First-principles data

r²SCAN+rVV10 run on amorphous InGaZnO4, reaction Ga-O + H2 → Ga-H + H-O of one molecule with one Ga-O bond, at one 2.13 Å bond picked for a low transition state, with the attacked Ga bonded to 5 O, and the leaving O to 2 Zn, 1 In and 1 Ga at angles of 93°, 121° and 129° to the bond, in the product (remark: a learned potential made the glass; reducing the cations instead may be far more favourable) finished: distance from the attacked Ga to the leaving O = 2.96 Å, distance from the attacked Ga to the molecule's attacking H = 1.62 Å, distance from the molecule's attacking H to the transferred H = 1.47 Å, distance from the leaving O to the transferred H = 1.00 Å